Computed values

diamond (carbon), Sn_C-V_C, charge -1, spin 1/2, about C2h symmetry, nucleus: C with 4 C at 1.51 to 1.55 Å, 1.51 Å from the atom with the most spin, mean of 4 alike by r2SCAN on HSE06 geometries (remark: in a test radical the isotropic part was over 25% off the all-electron value) → ¹³C Fermi contact term a -7.58 MHz, ¹³C anisotropic hyperfine parameter b (A∥ = a + 2b) 0.51 MHz
4H-silicon carbide, point defect Ir_Si, 4H polytype, charge -1, spin 1, on the hexagonal site of Si, about Cs symmetry, nucleus: C with 3 Si at 1.84 Å and 1 Ir at 2.08 Å, 2.08 Å from the atom with the most spin by PBEsol on HSE06 geometries (remark: the ground state is unsure) → ¹³C Fermi contact term a 11.0 MHz, ¹³C anisotropic hyperfine parameter b (A∥ = a + 2b) 5.08 MHz, Voronoi spin population of the atom 0.151 electrons